Computed values

| Formula | Symmetry | Case | Theory | Remark | Substitutional energy [eV] |
|---|---|---|---|---|---|
| GaAl2N3 | No. 156 | Cd at the Ga position (site 2 of 2), sublattice concentration 1/8 | DFT (PBE) | - | 3.99 |
| ordered Sn0.5GeSi1.5N4 | No. 6 | Sb at the Ge position (site 1 of 2), sublattice concentration 1/4 | PET-OMat-S (machine-learned potential) | - | 2.93 |
| B2 MnV | - | Ag at the vanadium position, sublattice concentration 1/16 | DFT-LDA | doubtful: it includes the strain energy of another functional's geometry | 3.03 |
| TaWMo2S8 | Pmm2 | I substituting for S (next to 1 Mo and 2 W), 1 in 16 | r²SCAN+rVV10 | - | 1.56 |
| MoAlSi | P3212 | In substituting for Al, 1 in 9 | DFT-LDA | doubtful: it includes the strain energy of another functional's geometry | 1.77 |
| ScCu2N2Cl | No. 187 | Sr at the Sc position, sublattice concentration 1/4 | DFT (PBEsol) | - | 3.58 |
| SnSi11 | No. 156 | P at the Si position (site 7 of 11), sublattice concentration 1/44 | MACE-MPA-0 (machine-learned potential) | - | 0.02 |
| beta′-MoO3 | - | N at the O position (site 6 of 6), sublattice concentration 1/24 | DFT (r2SCAN) | doubtful: the cells may differ in a second way, such as a distortion that only some of them made, so their differences needn't come from the stated change | 4.75 |
| tetragonal TlInSe2 | No. 140 | Sn at the In position, sublattice concentration 1/8 | DFT (PBEsol) | - | 0.92 |
| MoSi2C3 | No. 156 | B at the C position (site 1 of 6), sublattice concentration 1/24 | DFT (PBE) | - | 0.39 |
| A15 Zr3Sn | Pm-3n | Ge substituting for Sn, 1 in 8 | DFT (PBEsol) | - | 0.08 |
| Ba3Al3SiGe2 | No. 155 | As at the Si position, sublattice concentration 1/4 | DFT (r2SCAN) | doubtful: it includes the strain energy of another functional's geometry | -0.75 |
| BaAl4 | I4/mmm | Ga substituting for Al (5-fold site), under +1.5% of biaxial strain in the (001) plane, 1 in 20 | DFT (PBE) | doubtful: it includes the strain energy of another functional's geometry | -0.33 |
| Ga2AlAsSb2 | Imm2 | Sn substituting for Al, 1 in 5 | PBEsol+D3(BJ) | doubtful: it includes the strain energy of another functional's geometry | 1.01 |
| LiAgGa2Te4 | No. 82 | Mn at the Ag position, sublattice concentration 1/4 | PET-OMat-S (machine-learned potential) | - | 0.49 |
| HfNbO4 | No. 115 | Sb at the Nb position, sublattice concentration 1/4 | DFT (PBEsol) | doubtful | 1.75 |
| W2MoC3 | No. 187 | P at the C position (next to 6 W), sublattice concentration 1/12 | DFT (PBE) | - | 0.99 |
| delta-WN | - | Mo at the W position, sublattice concentration 1/18 | SCAN | doubtful: it includes the strain energy of another functional's geometry | -0.72 |
| HfZrSi2O8 | I-4m2 | B substituting for Si (site 1 of 2), 1 in 6 | DFT (PBEsol) | doubtful | 3.82 |
| Th2SbO2I | No. 99 | Cl at the I position, sublattice concentration 1/4 | PET-MAD-S 1.6 (machine-learned potential) | - | -1.04 |
| B2 FeRh | - | Ag at the Rh position, sublattice concentration 1/16 | SevenNet-0 (machine-learned potential) | - | 1.06 |
| MoReSn2S8 | No. 25 | Bi at the Sn position (site 2 of 2), sublattice concentration 1/4 | DFT-LDA | doubtful: it includes the strain energy of another functional's geometry | 0.69 |
| Th2Sn3Bi3 | No. 166 | Pb at the Sn position, sublattice concentration 1/12 | PET-MAD-S 1.6 (machine-learned potential) | - | -0.01 |
| Ti4C3 | No. 166 | Hg at the Ti position (site 2 of 2), sublattice concentration 1/16 | DFT (PBEsol) | - | 3.51 |
| ScNbCo2Sb2 | R3m | Lu substituting for Sc, 1 in 4 | MACE-MPA-0 (machine-learned potential) | - | 0.25 |
| PdAu | No. 166 | Pt at the Au position, sublattice concentration 1/16 | DFT (PBE) | doubtful: it includes the strain energy of another functional's geometry | 0.36 |
| SnGe2SiO8 | C2 | Bi substituting for Ge, 1 in 4 | DFT (PBEsol) | - | 3.24 |
| YScGaN3 | No. 156 | Zn at the Ga position, sublattice concentration 1/4 | DFT (PBE) | doubtful: it includes the strain energy of another functional's geometry | 1.39 |
| HfZrN | No. 31 | C at the N position, sublattice concentration 1/8 | DFT (r2SCAN) | - | 1.82 |
| LaAuAl3 | I4mm | In substituting for Al (4-fold site), 1 in 15 | DFT (PBEsol) | - | 0.36 |
| K3AuO | No. 221 | N at the O position, sublattice concentration 1/7 | DFT (PBEsol) | - | 5.19 |
| NaLiAl2O4 | Pc | Zn substituting for Li, 1 in 4 | PBE+D3 | doubtful: it includes the strain energy of another functional's geometry | 3.60 |